r²SCAN+rVV10 predicts that lone Ca adatom on a suspended h-BN sheet, one layer thick, with a tetravacancy of one N and its three neighbours, its 6 edge atoms replaced by O (where it lands) has a Bader charge on the Ca atom of 0.72 e, a Hirshfeld magnetic moment of Ca of 0.00 μB, a total spin moment M_tot of 0 μB, a nearest-neighbour Ca–O distance of 2.54 angstrom and a nearest-neighbour Ca–B distance of 2.96 angstrom.

r²SCAN gives interstitial Ca in amorphous Ta2O5 (charge +2, mean over cells' lowest sites) (remark: a learned potential made the glass) a Bader charge on the Ca atom of 1.66 e and a total spin moment M_tot of 0 μB.

r²SCAN+rVV10 predicts that a single Ca atom on freestanding graphene with a double vacancy (where it lands) has a Bader charge on the Ca atom of 1.49 e, a Hirshfeld magnetic moment of Ca of 0.00 μB, a total spin moment M_tot of 0 μB and a nearest-neighbour Ca–C distance of 2.46 angstrom.

r²SCAN gives Ca substituting for Ga at an intrinsic stacking fault (ISF) on (111) in GaSb [F-43m, cubic] (charge -1) a Bader charge on Ca at the site closest to the fault plane of 1.39 e, a nearest-neighbor distance of Ca on the site nearest the fault plane of 2.945 angstrom, a Q_Bader(Ca), far from the fault of 1.38 e and a nearest-neighbor distance of Ca far from the fault of 2.935 angstrom.

r²SCAN predicts that Ca substituting for Cu at the (111) coherent twin boundary in Cu [Fm-3m, cubic] has a Bader charge on Ca at the site closest to the fault plane of 1.20 e, a nearest-neighbor distance of Ca on the site nearest the fault plane of 2.648 angstrom, a Q_Bader(Ca), far from the fault of 1.20 e, a nearest-neighbor distance of Ca far from the fault of 2.646 angstrom and a V_rel (far from the fault) of 14.4 Å^3.

r²SCAN gives O substituting for F (O_F) in α-CaF2 (charge -1) a ⟨q_Bader⟩ over 4 Ca atoms at 2.2 Å from the defect centre of 1.65 e, a ⟨q_Bader⟩ over 6 F atoms at 2.8 Å from the defect centre of -0.85 e and a ⟨q_Bader⟩ over 5 F atoms at 3.8 Å from the defect centre of -0.85 e.

r²SCAN+rVV10 gives individual Ca atom on a free-standing 1H-MoS2 membrane with a defect cut from its upper face by removing one Mo and three S atoms bonded to it (where it lands from below) a Bader charge on the Ca atom of 1.51 e, a Hirshfeld magnetic moment of Ca of 0.00 μB, a total spin moment M_tot of 0 μB, a nearest-neighbour Ca–S distance of 2.64 angstrom and a nearest-neighbour Ca–Mo distance of 3.14 angstrom.